Simulation summary

compound, symmetry, system, theory, result
Cs₂F₆MnNa, "Fm-3m, cubic", -, PBEsol, E_f -2.71 eV/atom
Hf₃N₄Zr, "Cmmm, orthorhombic", -, r2SCAN+D3(BJ)-ATM, density of states N(E) averaged over approximately E_F ± 0.2 eV 0.311 states/eV per atom; shear modulus (VRH average) 164.2 GPa; Hill-averaged Young's modulus 412.2 GPa; Hill-averaged Poisson ratio 0.255; polycrystalline longitudinal elastic wave velocity v_l 6.408 km s⁻¹; shear sound speed (polycrystalline) 3.673 km s⁻¹
SnMgO2, P4mm, -, HSE06@PBE, calculated lowest direct band-gap energy E_dir 2.797 eV
Ba₂F₁₂TaY, "C222, orthorhombic", +2% uniaxial strain along [010], HSE06@PBE, calculated lowest direct band-gap energy E_dir 7.316 eV
BrISn, "P3m1, trigonal", -, GW (G0W0 from LDA), calculated band gap 2.80 eV
TaWN2, P3m1, -2% uniaxial strain along [0001], PBE, average volume per atom 12.6 Å^3/atom
AlAs₂Ga₃N₂, "P3m1, trigonal", -, PET-OMat-S (machine-learned potential), average volume per atom 16.9 Å^3/atom
AlBSb₂, "R3m, rhombohedral", -, LDA, average volume per atom 23.2 Å^3/atom
CGe₂O₂, "I-4m2, tetragonal", -, PBE+D3(BJ), elastic stiffness coefficient c33 40.62 GPa; elastic stiffness coefficient c44 19.23 GPa; Hill-averaged Poisson ratio 0.224
MnMoN₂, "P-6m2, hexagonal", +1% biaxial strain in the (11-20) plane, PBEsol, out-of-plane strain ε_⊥ for the (11-20) orientation -0.563 %
Ge₃Se₈Sn, "P-4, tetragonal", -, HSE06@PBE, calculated band gap 2.20 eV
BaHf₂O₆Sn, "Amm2, orthorhombic", +1.5% uniaxial strain along [100], PBE, longest Ba bond length in the first coordination shell 3.086 Å; ⟨ε_⊥⟩ -0.331 %